With PET-OMat-S (machine-learned potential), we obtain for In2W2C in #194 a formation energy of 0.14 eV per atom. Calculations on NiPt2Hf in #139 with PBEsol+SOC yield a density of states within about 0.2 eV of the Fermi level of 0.553 states/eV per atom. With PBEsol, we obtain for MnRuNi2Al4 in P4/mmm a density of 6.409 g/cm³, a mean distance to the nearest neighbour of 2.507 Å, a lattice constant a of 4.104 Å, a lattice constant c of 5.866 Å and a mean distance from the Ru site to its 8 nearest neighbours of 2.554 Å. Calculations on Pt5Ir in #12 (under 16 GPa) with PBEsol yield a density of states within about 0.2 eV of the Fermi level of 1.448 states/eV per atom, a shear modulus (Hill average) of 117.4 GPa, a Young's modulus (Hill average) of 319.9 GPa, a Poisson's ratio (Hill average) of 0.362, a longitudinal speed of sound in a polycrystal of 4.879 km/s and a transverse speed of sound in a polycrystal of 2.271 km/s. Calculations on LiBaSeF in #129 with HSE06 yield a theoretical band gap of 4.14 eV. Calculations on Al2CuO4 in #227 (uniaxially strained by -1% along [001]) with r²SCAN (remark: doubtful: the cells may differ in a second way, such as a distortion that only some of them made, so their differences needn't come from the stated change) yield a density of states within about 0.4 eV of the Fermi level of 0.257 states/eV per atom, a spin polarisation near the Fermi level of -90.82 %, a largest spin moment on one atom of 0.704 μB, an energy relative to the unstrained cell of -8.605 meV/atom and a uniaxial stress, positive in tension of 6.183 GPa. Calculations on Al2MoNbTi in #2 (uniaxially strained by +1% along [001]) with r²SCAN yield a lattice constant a of 5.274 Å, a lattice constant b of 5.279 Å, a lattice constant c of 6.975 Å, a density of 5.969 g/cm³, a mean distance to the nearest neighbour of 2.663 Å and a shortest distance from Al to its first shell of neighbours of 2.629 Å. With LDA, we obtain for IrFe3 in #123 ((001)-plane biaxial strain: +1.2%) a density of states within about 0.2 eV of the Fermi level of 0.940 states/eV per atom, a mean Fermi velocity of 2.962 10⁵ m/s, a spin polarisation near the Fermi level of -3.67 % and a largest spin moment on one atom of 2.576 μB. With PET-OMat-S (machine-learned potential), we obtain for MgPb3S4 in #25 a bulk modulus of 39 GPa. With HSE06, we obtain for ZnRu3Zr8 in #123 a bulk modulus of 134 GPa. With HSE06, we obtain for PtZrSb in #62 a volume of 19.6 Å³ per atom. With LDA+U, we obtain for YCuF6 in R-3m (remark: doubtful) a hole mass (harmonic mean over directions) of 2.413 m_e. With r²SCAN, we obtain for NiMoTiSi3 in #38 a formation energy of -0.35 eV per atom. Calculations on L12 Pt3Ge in Pm-3m with HSE06 yield a volume of 15.1 Å³ per atom. Calculations on Zn2WZr5 in #139 ((110)-plane biaxial strain: -1%) with HSE06 yield a density of states within about 0.2 eV of the Fermi level of 0.878 states/eV per atom. Calculations on InGa2Al3As6 in P3m1 with AK13 yield a hole mass (harmonic mean over directions) of 0.370 m_e. Calculations on VW3Se8 in #187 ((10-10)-plane biaxial strain: +0.8%) with MS0 yield a largest spin moment on one atom of 1.132 μB. Calculations on Co6Nb4Ta3 in #166 ((0001)-plane biaxial strain: +1.5%) with PBEsol yield a volume of 14.1 Å³ per atom. Calculations on GaRuMnNb in #216 ((001)-plane biaxial strain: -1.5%) with PBEsol yield a magnetic moment of 0.23 μB per atom. With HSEsol+SOC, we obtain for CoIr2Nb in #40 (at the lattice parameters of WIr2Co) a theoretical band gap of 0.00 eV. With MS0, we obtain for CsRbNiC2 in P-6m2 a formation energy of 0.19 eV per atom. With HISS, we obtain for Sn4CuAg2Co in #156 a density of states within about 0.2 eV of the Fermi level of 0.305 states/eV per atom. With PBEsol, we obtain for NbFeBa2O6 in #123 (input geometry with Cm symmetry) a magnetic moment of 0.38 μB per atom. With WC, we obtain for AgMn3Ti8 in #123 a formation energy of -0.14 eV per atom.